| formula | symmetry | case | theory | result |
|---|---|---|---|---|
| La3Co4Ge4 | No. 139 | double counting: fixed, kelvin: 600 | PBEsol+DMFT at 600 K with a fixed double counting, paramagnetic | paramagnetic DMFT band gap 0.0 eV; effective mass enhancement from dynamical mean-field theory 1.8; γ_DMFT per f.u. 68.2 mJ/(mol K²); largest persistent on-site moment along one axis in the paramagnetic DMFT solution 0.5 μB; maximum DMFT instantaneous local moment √⟨m_z²⟩ 1.49 μB |
| Rb3MgH5 | No. 140 | - | r2SCAN meta-GGA | formation energy per atom -0.30 eV per atom |